First-principles data

r2SCAN predicts that Sc2Rh5ZnB2 [P4/mbm] has a quadrupole coupling size (Zn) of 5.66 MHz, a highest NQR line (Zn) of 1.70 MHz, a field gradient Vzz (B) of 0.31 ×10²¹ V/m², a field gradient's asymmetry (B) of 0.25, a quadrupole coupling size (B) of 0.300 MHz and a highest NQR line (B) of 0.152 MHz.
r2SCAN gives Cr2GeVS6 [R3, No. 146] a quadrupole coupling size (V) of 0.864 MHz and a highest NQR line (V) of 0.178 MHz.
r2SCAN predicts that Mg8Pd2Cu [C2/m, No. 12] has a quadrupole coupling size (Cu) of 6.65 MHz and a highest NQR line (Cu) of 3.50 MHz.
r2SCAN gives V2MnCoIr2Al2 [P-4m2, No. 115] a quadrupole coupling size (Mn) of 4.52 MHz, a highest NQR line (Mn) of 1.36 MHz, a field gradient Vzz (Co) of -0.15 ×10²¹ V/m², a field gradient's asymmetry (Co) of 0.00, a quadrupole coupling size (Co) of 1.53 MHz and a highest NQR line (Co) of 0.328 MHz.
r2SCAN+U gives BaVOF4 [Pca21, No. 29] a quadrupole coupling size (V) of 4.89 MHz, a highest NQR line (V) of 1.04 MHz, a field gradient Vzz (O) of -2.04 ×10²¹ V/m², a field gradient's asymmetry (O) of 0.94, a quadrupole coupling size (O) of 1.26 MHz and a highest NQR line (O) of 0.337 MHz.
r2SCAN predicts that LaSc2In3 [P4/mmm, No. 123] has a quadrupole coupling size (Sc) of 1.25 MHz and a highest NQR line (Sc) of 0.269 MHz.
r2SCAN+U predicts that Ca3Mo2Si3O12 [Ia-3d, No. 230] has a quadrupole coupling size (O) of 4.00 MHz and a highest NQR line (O) of 1.14 MHz.
r2SCAN+rVV10 predicts that Zn(IO3)(OH) [Cc, No. 9] has a quadrupole coupling size (H) of 0.279 MHz, a highest NQR line (H) of 0.212 MHz, a field gradient Vzz (I) of -53.1 ×10²¹ V/m², a field gradient's asymmetry (I) of 0.20, a quadrupole coupling size (I) of 883 MHz and a highest NQR line (I) of 263 MHz.
r2SCAN+rVV10 predicts that C4H9NO2S [P-1, No. 2] has a quadrupole coupling size (S) of 38.8 MHz and a highest NQR line (S) of 20.9 MHz.
r2SCAN predicts that ZnIn3Ga3Ge2 [P-62m, No. 189] has a quadrupole coupling size (In) of 53.2 MHz, a highest NQR line (In) of 8.38 MHz, a field gradient Vzz (Ga) of -0.47 ×10²¹ V/m², a field gradient's asymmetry (Ga) of 0.92, a quadrupole coupling size (Ga) of 1.95 MHz and a highest NQR line (Ga) of 1.10 MHz.
r2SCAN gives Zr5NiAs3 [P63/mcm, No. 193] a quadrupole coupling size (As) of 16.9 MHz and a highest NQR line (As) of 8.47 MHz.
r2SCAN gives CuAlTeSe [I212121, No. 24] a quadrupole coupling size (Al) of 0.598 MHz, a highest NQR line (Al) of 0.161 MHz, a field gradient Vzz (Te) of 18.1 ×10²¹ V/m², a field gradient's asymmetry (Te) of 0.94, a field gradient Vzz (Se) of -12.3 ×10²¹ V/m² and a field gradient's asymmetry (Se) of 0.53.
r2SCAN+rVV10 predicts that KSbSeS [P-1] has a quadrupole coupling size (S) of 20.6 MHz and a highest NQR line (S) of 11.4 MHz.
r2SCAN+U gives strontium manganate(VI) [P21/c, No. 14] a quadrupole coupling size (Mn) of 74.7 MHz and a highest NQR line (Mn) of 21.0 MHz.
r2SCAN+U predicts that NiB2S4O16 [C2/c, No. 15] has a quadrupole coupling size (B) of 0.347 MHz and a highest NQR line (B) of 0.179 MHz.
r2SCAN predicts that LaCoRuSi2 [I-4m2, No. 119] has a quadrupole coupling size (Co) of 21.9 MHz, a highest NQR line (Co) of 4.69 MHz, a field gradient Vzz (Ru) of 0.44 ×10²¹ V/m², a field gradient's asymmetry (Ru) of 0.00, a quadrupole coupling size (Ru) of 4.89 MHz and a highest NQR line (Ru) of 1.47 MHz.